DFT results

| Compound | System | Theory | Remark | Initial-state O 1s binding energy relative to the average for oxygen in the defect-free film [eV] | Defect-induced initial-state shift in the O 1s binding energy of the same atom [eV] |
|---|---|---|---|---|---|
| amorphous In-Ga-Zn-O (In:Ga:Zn = 2:1:2) | O atom (neighbours Ga at 1.83 Å (which has 4 O), Ga at 1.95 Å (5 O), In at 2.21 Å (6 O); 3.92 Å from the defect) at an O vacancy (charge 0; the missing O was bonded to 2 In, 1 Ga and 1 Zn; nearest metals Zn at 1.5 Å, In at 1.9 Å, Ga at 2.5 Å, In at 2.6 Å and Zn at 3.1 Å) | r2SCAN meta-GGA | not checked against measurements; a learned potential made the glass; with the core hole its sign may differ | -0.26 | -0.44 |